Simulation summary

CuBiAg2Se4 in I-4, wavelength: 633, thickness: 10
functional: PBEsol, from the optical spectrum
conduction-electron plasma energy: 2.48 eV

TiNi4GeO8 in F-43m, species: H2O
functional: r2SCAN+U
energy liberated on incorporation of H2O: 0.72 eV per molecule
H2O uptake by weight in the first reaction step: 3.7 %

Zr2Sc3N4 in C2/m
functional: PBEsol
resistivity ρ at 300 K: 35.3 micro-ohm cm

TaNbCu2Al2 in Amm2
functional: r2SCAN
volume: 14.4 Å³ per atom

NaSb in P21/c
functional: AMSET without the carriers' screening of phonons (r2SCAN's bands fitted to HSE06's, with spin-orbit coupling)
hole mobility at 600 K (AMSET): 9 cm²/(V s)
(S²σ)_max for hole doping (AMSET, T = 600 K): 9.7 μW/(cm K²)
thermoelectric power from AMSET for 10¹⁹ holes/cm³ at 600 K: 457 μV K⁻¹
maximum p-type thermoelectric figure of merit at 600 K (assumed κL): 0.48
AMSET hole mobility along the second-best axis at 600 K: 10 cm²/(V s)
inverse hole lifetime due to polar phonons in the impurity-free crystal at 600 K: 156.5 per ps

Zn2Rh3La in P6/mmm
functional: r2SCAN
resistivity–mean free path product: 14.6 10⁻¹⁶ Ω m²
ρ × λ (best axis): 9.5 10⁻¹⁶ Ω m²
worst-axis ρλ product: 20.1 10⁻¹⁶ Ω m²
transport spin polarization (negative if minority spins dominate): 0.00 %

Ga2GeS in I-42d
functional: strained cells' stresses (r2SCAN+rVV10)
P-wave modulus M as provided to AMSET: 119 GPa

PbNi6La12 in Im-3
functional: r2SCAN
density: 6.85 g/cm^3
signed distance to the hull of all other phases (positive above): -9 meV per atom
cohesion energy: 4.41 eV/atom
density of states at the Fermi energy: 1.11 per eV per atom

ScBi3Se6 in R-3
functional: r2SCAN+rVV10
volume: 29.6 Å³ per atom

In2CuBa8 (100) in C2/m
functional: r2SCAN+rVV10
electron work function: 2.33 eV

HgAsP in P3m1
functional: optB86b-vdW
density: 6.71 g/cm^3
signed distance to the hull of all other phases (positive above): 59 meV per atom

NbK5O5 in Pbcm
functional: r2SCAN
magnetization M: 0.00 Bohr magnetons per atom